Calculations on La₃Ge (space group Pm-3m) (in the La₃Sn lattice) with AM05 yield a DOS near EF (about ±0.2 eV) of 1.312 states/eV per atom.
Calculations on MgNi₂Cu₃ (space group P6/mmm) with HSE12s (remark: doubtful: the k-mesh, or the interpolation on it, may be too coarse) yield a DOS near EF (about ±0.2 eV) of 0.283 states/eV per atom.
With SOGGA, we obtain for NbV₂RuN₄ (space group P3m1) a DOS near EF (about ±0.2 eV) of 0.554 states/eV per atom.
Calculations on Ti₂Ni (space group I4/mmm) with MS2 yield a DOS near EF (about ±0.2 eV) of 0.703 states/eV per atom and an average electron speed at the Fermi level of 3.749 10⁵ m/s.